Within PET-OMat-S (machine-learned potential), Ga3AlAs2PSb [Pm, monoclinic] is found to have a VRH shear modulus G of 37.76 GPa, a Hill Young's modulus E_H of 93.55 GPa, a frequency of the highest optical mode at Γ in the computed cell of 384.6 cm⁻¹ and an E_mix (ref. Ga3AlAs3Sb and Ga3AlP3Sb, both Pmm2) of 5.838 meV atom⁻¹.
MnFeNi2 [P4mm, tetragonal] was studied in PET-OMat-S (machine-learned potential), where its VRH shear modulus G equals 77.07 GPa, its Hill Young's modulus E_H equals 193.6 GPa, its elastic stiffness c11 equals 268.1 GPa, its elastic stiffness c12 equals 30.38 GPa, its elastic stiffness c13 equals 104.2 GPa and its elastic stiffness c33 equals 177.9 GPa.
ordered Zr0.5Ti0.5W6 [Cmmm, orthorhombic] was studied in EAM (force field), where its VRH shear modulus G equals 126.5 GPa, its Hill Young's modulus E_H equals 327.3 GPa, its frequency of the highest optical mode at Γ in the computed cell equals 355.6 cm⁻¹, its E_mix (ref. TiW6 and ZrW6, both Fmmm) equals -20.94 meV atom⁻¹, its Hill-averaged Poisson ratio equals 0.294 and its polycrystalline longitudinal sound velocity equals 5.033 km s⁻¹.
Within GFN1-xTB (tight binding), Ga3Al2PAs4 [R3m, rhombohedral] is found to have a VRH shear modulus G of 31.22 GPa, a Hill Young's modulus E_H of 80.10 GPa, an elastic stiffness c11 of 109.1 GPa, an elastic stiffness c12 of 40.50 GPa, an elastic stiffness c13 of 34.35 GPa and an elastic stiffness c33 of 116.9 GPa.
Within PET-OMAD-S (machine-learned potential), ordered Hf0.5Ti0.5Si2 [Amm2, orthorhombic] is found to have a VRH shear modulus G of 94.47 GPa, a Hill Young's modulus E_H of 229.1 GPa, a Hill-averaged Poisson ratio of 0.213, a polycrystalline longitudinal sound velocity of 6.416 km s⁻¹, a transverse wave speed c_T in a polycrystalline solid of 3.876 km s⁻¹ and a Debye temperature from elastic wave velocities of 518.4 K.
Within MACE-MPA-0 (machine-learned potential), CdAl2 [Immm, orthorhombic] (remark: doubtful: it relaxed to a cell whose proportions differ from the given one's by over 8%) is found to have a VRH shear modulus G of 10.03 GPa, a Hill Young's modulus E_H of 28.37 GPa, a Hill-averaged Poisson ratio of 0.414, a polycrystalline longitudinal sound velocity of 3.785 km s⁻¹, a transverse wave speed c_T in a polycrystalline solid of 1.446 km s⁻¹ and a Debye temperature from elastic wave velocities of 182.4 K.
Ni2PtFe3 [C2/m, monoclinic] was studied in EAM (force field), where its VRH shear modulus G equals 44.61 GPa, its Hill Young's modulus E_H equals 123.0 GPa, its frequency of the highest optical mode at Γ in the computed cell equals 288.1 cm⁻¹, its E_mix (ref. NiFe and PtFe, both R-3m) equals -28.25 meV atom⁻¹, its Hill-averaged Poisson ratio equals 0.379 and its polycrystalline longitudinal sound velocity equals 4.419 km s⁻¹.
Within PET-MAD-S 1.6 (machine-learned potential), PdAuSn8 [C222, orthorhombic] is found to have a VRH shear modulus G of 19.01 GPa and a Hill Young's modulus E_H of 51.04 GPa.
Within rigid-ion Morse (force field), MgZn3Sn2O8 [R-3m] is found to have a VRH shear modulus G of 49.87 GPa, a Hill Young's modulus E_H of 135.2 GPa, an E_mix (ref. Zn2SnO4 and Mg2SnO4, both Fd-3m) of 0.675 meV atom⁻¹, a Hill-averaged Poisson ratio of 0.355, a polycrystalline longitudinal sound velocity of 6.016 km s⁻¹ and a transverse wave speed c_T in a polycrystalline solid of 2.851 km s⁻¹.
Within EAM (force field), Co4PdPtNi8 [P2/m, monoclinic] is found to have a VRH shear modulus G of 67.48 GPa, a Hill Young's modulus E_H of 179.7 GPa, a frequency of the highest optical mode at Γ in the computed cell of 308.6 cm⁻¹, an E_mix (ref. Co2PdNi4 and Co2PtNi4, both R-3m) of 8.005 meV atom⁻¹, a Hill-averaged Poisson ratio of 0.331 and a polycrystalline longitudinal sound velocity of 5.099 km s⁻¹.
ordered In0.5Ga0.5Se [Pmn21, orthorhombic] was studied in MACE-MPA-0+D3(BJ) (machine-learned potential), where its VRH shear modulus G equals 18.55 GPa, its Hill Young's modulus E_H equals 46.55 GPa and its Hill-averaged Poisson ratio equals 0.255.
Within GFN1-xTB (tight binding), zinc-blende Si0.5Ge0.5 is found to have a VRH shear modulus G of 39.17 GPa, a Hill Young's modulus E_H of 100.4 GPa, a ΔE_mix vs. Fd-3m Ge and Fd-3m Si of -50.24 meV atom⁻¹, a Hill-averaged Poisson ratio of 0.281, a polycrystalline longitudinal sound velocity of 5.965 km s⁻¹ and a transverse wave speed c_T in a polycrystalline solid of 3.292 km s⁻¹.